First-principles data

With r²SCAN+SOC, we obtain for Zr2TiIr2RhIn3 (Amm2, No. 38) (remark: doubtful: it includes the strain energy of another functional's geometry) a ΔH_mix relative to Zr3Ir2RhIn3 (P-62m) and Ti3Ir2RhIn3 (P-62m) of 13.82 meV/atom.